| Crystal | Functional | Remark | Hopping diffusion barrier in the easiest direction [eV] |
|---|---|---|---|
| one Co atom coadsorbed with 0.25 monolayer of S on Cu(111) | r2SCAN+rVV10 | not checked against measurements; the added element's arrangement is assumed | 0.493 |